Simulation summary

HSE06 predicts that orthorhombic IrSi ([010] axis strained by +4.5%, remaining dimensions unchanged) has a density of states within about 0.2 eV of the Fermi energy of 0.370 states/eV per atom. HSE06 predicts that TlKIn2O2 (space group Cm) has a density of states within about 0.2 eV of the Fermi energy of 0.059 states/eV per atom. PBEsol predicts that In₃BP₄ (space group Imm2) ((001) in-plane biaxial strain of +1.2%) has a density of states within about 0.2 eV of the Fermi energy of 0.081 states/eV per atom, a strain energy per atom of 1.141 meV/atom and a ⟨σ∥⟩ (tension positive) of 0.851 GPa. r²SCAN predicts that alpha-Ti (+6.75% [0001]/[112̄0] shear strain) (remark: doubtful: the average over energy may be far from the value at the Fermi level itself, and can even change the other way) has a density of states within about 0.2 eV of the Fermi energy of 1.002 states/eV per atom. HSE06 predicts that V₄TiC₅ (space group R3̄m) ((0001) in-plane biaxial strain of +2%) has a density of states within about 0.2 eV of the Fermi energy of 0.232 states/eV per atom, a strain energy per atom of 15.86 meV/atom and a ⟨σ∥⟩ (tension positive) of 13.74 GPa. r2SCAN+SOC predicts that VWB₄ (space group Pmmm) ([100] axis strained by +2%, remaining dimensions unchanged) has a density of states within about 0.2 eV of the Fermi energy of 0.425 states/eV per atom, a strain energy per atom of 6.436 meV/atom and a longitudinal stress in uniaxial tension (+) or compression (−) of 12.14 GPa. PBEsol gives CrIr₃Ru₂ (space group Amm2) (-1% uniaxial deformation along [010]) a density of states within about 0.2 eV of the Fermi energy of 0.749 states/eV per atom, a strain energy per atom of 2.637 meV/atom and a longitudinal stress in uniaxial tension (+) or compression (−) of -6.180 GPa. LDA predicts that WTe₂ (space group P6₃mc) (with the lattice vectors of PtTe₂) (remark: doubtful: the average over energy may be far from the value at the Fermi level itself, and can even change the other way) has a density of states within about 0.2 eV of the Fermi energy of 0.800 states/eV per atom. r2SCAN+SOC gives La3Pt3InGaSn (space group Pm) (-4.5% biaxial strain in the (100) plane) a density of states within about 0.2 eV of the Fermi energy of 0.509 states/eV per atom. TM gives UFeSn (space group P-62m) (remark: doubtful) a density of states within about 0.2 eV of the Fermi energy of 1.169 states/eV per atom, a spin polarisation in the vicinity of the Fermi level of 67.81 % and a largest atomic spin magnetic moment of 2.010 Bohr magnetons. optB88-vdW gives RuOCl₂ (space group Immm) (at 2 GPa) a density of states within about 0.2 eV of the Fermi energy of 0.260 states/eV per atom and a mean magnitude of the group velocity on the Fermi surface of 6.854 10⁵ m/s. r2SCAN-L gives Nb₄C₅ (space group I4/m) (with the lattice vectors of Nb₄N₅) a density of states within about 0.2 eV of the Fermi energy of 0.404 states/eV per atom. r2SCAN+SOC predicts that Sc4AgCu2Zn (space group R-3m) has a density of states within about 0.2 eV of the Fermi energy of 0.668 states/eV per atom. LDA gives WC (space group P6₃/mmc) a density of states within about 0.2 eV of the Fermi energy of 0.577 states/eV per atom. SCAN predicts that Hf3Zr3PdSb2 (space group P-62m) has a density of states within about 0.2 eV of the Fermi energy of 0.613 states/eV per atom. WC gives TiVGe (space group I4/mmm) a density of states within about 0.2 eV of the Fermi energy of 0.585 states/eV per atom. LAK predicts that CaO₄ (space group C2/c) has a density of states within about 0.2 eV of the Fermi energy of 0.808 states/eV per atom. PBEsol gives Zr4CoNiGe2Si2 (space group Cm) a density of states within about 0.2 eV of the Fermi energy of 0.580 states/eV per atom. r²SCAN predicts that GdMn₂Si₂ (space group I4/mmm) ((001) in-plane biaxial strain of -0.8%) has a density of states within about 0.2 eV of the Fermi energy of 0.577 states/eV per atom, a spin polarisation in the vicinity of the Fermi level of -30.85 %, a largest atomic spin magnetic moment of 6.775 Bohr magnetons, a strain energy per atom of 1.829 meV/atom and a ⟨σ∥⟩ (tension positive) of -2.119 GPa. r²SCAN gives Sc₆BC (space group P2/m) ((001) in-plane biaxial strain of -1.6%) a density of states within about 0.2 eV of the Fermi energy of 1.012 states/eV per atom, a strain energy per atom of 5.939 meV/atom and a ⟨σ∥⟩ (tension positive) of -2.857 GPa. HSEsol+SOC predicts that rock-salt GaAs (space group Fm-3m) (on the lattice of GaP) has a density of states within about 0.2 eV of the Fermi energy of 0.390 states/eV per atom and a mean magnitude of the group velocity on the Fermi surface of 10.78 10⁵ m/s. PBEsol predicts that Nb₂Co₂In (space group P4/mbm) (+1.5% uniaxial deformation along [100]) has a density of states within about 0.2 eV of the Fermi energy of 0.750 states/eV per atom, a strain energy per atom of 1.663 meV/atom and a longitudinal stress in uniaxial tension (+) or compression (−) of 2.410 GPa. r2SCAN+D3(BJ) predicts that Sc₅Ag₄Cd (space group P4/mmm) has a density of states within about 0.2 eV of the Fermi energy of 0.740 states/eV per atom. LAK gives ZrW₂NbC₄ (space group C2/m) ((001) in-plane biaxial strain of +2.4%) a density of states within about 0.2 eV of the Fermi energy of 0.274 states/eV per atom. vdW-DF-cx predicts that V₂S₃Se (space group P3m1) (with the lattice vectors of Cr₂S₃Se) has a density of states within about 0.2 eV of the Fermi energy of 0.746 states/eV per atom, a spin polarisation in the vicinity of the Fermi level of -5.04 % and a largest atomic spin magnetic moment of 0.567 Bohr magnetons. WC predicts that TaCo₄Al₃ (space group I4/mmm) has a density of states within about 0.2 eV of the Fermi energy of 0.369 states/eV per atom, a spin polarisation in the vicinity of the Fermi level of 51.18 % and a largest atomic spin magnetic moment of 0.584 Bohr magnetons. r²SCAN gives TaNbVN3 (space group P3m1) (+1.5% biaxial strain in the (0001) plane, other dimensions held) a density of states within about 0.2 eV of the Fermi energy of 0.093 states/eV per atom, a strain energy per atom of 11.09 meV/atom and a ⟨σ∥⟩ (tension positive) of 11.60 GPa. r²SCAN predicts that SrMoS3 (space group Pm-3m) has a density of states within about 0.2 eV of the Fermi energy of 0.504 states/eV per atom. r²SCAN predicts that Sc₃Cu₂Hg (space group P4/mmm) has a density of states within about 0.2 eV of the Fermi energy of 0.608 states/eV per atom, a Voigt–Reuss–Hill shear modulus of 44.90 GPa, a Young's modulus (Voigt–Reuss–Hill average) of 116.0 GPa, an elastic tensor component C11 of 135.8 GPa, an elastic tensor component C12 of 67.77 GPa and an elastic tensor component C13 of 72.93 GPa. LDA gives TiCo₄Pt (space group F4̄3m) ((111) in-plane biaxial strain of -1.5%) a density of states within about 0.2 eV of the Fermi energy of 1.644 states/eV per atom, a spin polarisation in the vicinity of the Fermi level of -57.55 %, a largest atomic spin magnetic moment of 1.197 Bohr magnetons, a magnetocrystalline anisotropy energy E_MCA (positive favors an easy axis) of 0.070 meV/atom, a magnetocrystalline anisotropy energy density (positive for an easy axis) of 0.994 MJ/m³ and an orbital contribution to the magnetic moment of the most magnetic element of 0.031 Bohr magnetons. PBEsol predicts that MoWSb₃ (space group Cm) (at 4 GPa) has a density of states within about 0.2 eV of the Fermi energy of 0.454 states/eV per atom. LDA predicts that TiNb₄N₅ (space group C2/m) (at 12 GPa) has a density of states within about 0.2 eV of the Fermi energy of 0.411 states/eV per atom.